Simulation summary

CdZn4Se5 (space group I-4m2), temperature: 300, mass of: Cd, mass: 300.0 by Boltzmann equation in r²SCAN, with Cd's mass set to 300 -> mean lattice thermal conductivity at 300 K by the Boltzmann equation in r2SCAN, with one element's mass changed 5.47 W/(m K), lattice thermal conductivity in its best direction at 300 K by the Boltzmann equation in r2SCAN, with one element's mass changed 6.59 W/(m K), lattice thermal conductivity in its worst direction at 300 K by the Boltzmann equation in r2SCAN, with one element's mass changed 3.22 W/(m K), ratio of the best direction's lattice thermal conductivity to the worst's at 300 K by the Boltzmann equation in r2SCAN, with one element's mass changed 2.05, mean lattice thermal conductivity with one isotope of each element at 300 K by the Boltzmann equation in r2SCAN, with one element's mass changed 5.68 W/(m K), mean width of the phonons, as a share of their frequency, at 300 K by the Boltzmann equation in r2SCAN, with one element's mass changed 1.36 %
Zr3AuS (space group Cmcm, No. 63), temperature: 300, mass of: S, mass: 91.0 by Boltzmann equation in r²SCAN, with S's mass set to 91 (remark: without scattering by electrons; metallic, and in good metals electrons carry most of the heat; the lattice part leaves out scattering by electrons, so may be too high) -> mean lattice thermal conductivity at 300 K by the Boltzmann equation in r2SCAN, with one element's mass changed 3.12 W/(m K), lattice thermal conductivity in its best direction at 300 K by the Boltzmann equation in r2SCAN, with one element's mass changed 4.51 W/(m K), lattice thermal conductivity in its worst direction at 300 K by the Boltzmann equation in r2SCAN, with one element's mass changed 1.93 W/(m K), ratio of the best direction's lattice thermal conductivity to the worst's at 300 K by the Boltzmann equation in r2SCAN, with one element's mass changed 2.34, mean lattice thermal conductivity with one isotope of each element at 300 K by the Boltzmann equation in r2SCAN, with one element's mass changed 3.19 W/(m K), lattice thermal conductivity along a at 300 K by the Boltzmann equation in r2SCAN, with one element's mass changed 2.91 W/(m K)